DFT results

* OH-terminated amorphous SiO2 (4.1 OH nm⁻²), reaction CF3C2H4SH → C3H4F3S* + H* (by S-H scission, opening one of the surface's Si-O bonds), 1.45 nm² cell, gas at 10 Pa: transition-state theory on optB88-vdW//r2SCAN+rVV10 (remark: r2SCAN+rVV10 missed its lab check on sticking probabilities; a lower path may exist; one patch of a glass that a learned potential made; the product can fall back, so it assumes a further step that takes 1 s; the slab has a lower form; with estimated vibrations) log10 of the net rate per site in s⁻¹, ignoring competing reactions (150 °C) -9.3, log10 of the net rate per site in s⁻¹, ignoring competing reactions (250 °C) -9.7, log10 of the net rate per site in s⁻¹, ignoring competing reactions (350 °C) -10.4, log10 of the net rate per site in s⁻¹, ignoring competing reactions (450 °C) -10.9